Simulation summary

At the HSE12s level, hexagonal zirconium monoxide (at 20 GPa) shows a density of states within about 0.2 eV of the Fermi level of 0.015 states/eV per atom.
At the r²SCAN level, AsLa4Se7 (space group P-4m2) shows a lowest optical phonon at the zone centre (negative if imaginary) of 41.06 cm⁻¹.
At the HSE06 level, Ba2GeHfO6 (space group P4/mmm) shows a calculated band gap of 4.71 eV.
At the MACE-MPA-0 (machine-learned potential) level, Fe3Mn3Pt2 (space group R-3m) (remark: not the ground state) shows a bulk modulus of 167 GPa.
At the rMS-RPBEl level, LaZrN2 (space group P4/mmm) shows a density of states within about 0.2 eV of the Fermi level of 0.279 states/eV per atom and a mean Fermi velocity of 7.448 10⁵ m/s.
According to CHGNet 0.3.0 (machine-learned potential), KMoO6Os (space group P-31m) has a volume of 15.9 Å³/atom.
According to PBEsol, Cu3Hg4Pt (space group Pmmm) has a density of states within about 0.2 eV of the Fermi level of 0.286 states/eV per atom.
According to HSE06, Al4BPSb4 (space group R3m) (remark: doubtful: it includes the strain energy of another functional's geometry) has a formation energy of -0.10 eV/atom.
According to rev-vdW-DF2, HfO3 (space group Cmcm) (+0.5% biaxial strain in the (010) plane) has a mean electron effective mass of 1.02 m_e.
According to PBEsol, AuV2 (space group C2/m) has a density of states within about 0.2 eV of the Fermi level of 0.986 states/eV per atom, a shear modulus (Hill average) of 62.35 GPa, a Young's modulus (Hill average) of 168.7 GPa, a Poisson's ratio (Hill average) of 0.353, a longitudinal speed of sound in a polycrystal of 4.873 km/s and a transverse speed of sound in a polycrystal of 2.322 km/s.
At the HSE06 level, Ba4O5Pb (space group I4/m) (remark: doubtful) shows a hole mass (harmonic mean over directions) of 0.717 m_e.
According to PBEsol, Co2FeNiS6 (space group R3) has a lattice constant a of 5.633 Å, a lattice constant c of 14.80 Å, a density of 5.202 g/cm³, a mean distance to the nearest neighbour of 2.183 Å, a shortest distance from Co to its first shell of neighbours of 2.176 Å and a longest distance from Co to its first shell of neighbours of 2.271 Å.
According to MGGAC, PdTaTe4 (space group Cm) (-0.5% biaxial strain in the (100) plane) has a calculated band gap of 0.00 eV.
According to r²SCAN, KGaBr6 (space group P1) (-1% uniaxial strain along [001]) has a calculated smallest direct gap of 2.499 eV.
According to PBEsol, ZrFeCo4 (space group F-43m) (-2.4% biaxial strain in the (001) plane) has a density of 8.884 g/cm³, a mean distance to the nearest neighbour of 2.408 Å, a shortest distance from Co to its first shell of neighbours of 2.263 Å, a longest distance from Co to its first shell of neighbours of 2.354 Å and a strain normal to the (001) plane of 2.620 %.
According to PET-MAD-S 1.6 (machine-learned potential), Mg2PbCl6 (space group P-31m) (remark: without LO-TO splitting) has a highest zone-center phonon frequency of 285 cm-1.